DFT results

When VPt2S5Se (space group P3m1) is calculated with LDA (remark: doubtful: it includes the strain energy of another functional's geometry), the formation energy from the elements is -0.60 eV per atom.